DFT results

We ran LAK on r2SCAN geometries on a Zn atom (neighbours O at 1.90, 1.96, 1.98 and 2.05 Å; nearest metal Zn at 3.07 Å; 2.46 Å from the defect) at interstitial H (charge +1; as a hydroxyl; nearest metals Zn at 2.5 Å, Zn at 2.5 Å, In at 2.8 Å, Zn at 3.4 Å and In at 3.5 Å) in low-density a-InGaZnO4 (ρ = 5.53 g/cm³) (remark: such values missed their lab check; a learned potential made the glass) and found that its ⁶⁷Zn C_Q is -18.8 MHz and its asymmetry parameter of the nuclear quadrupole interaction is 0.19.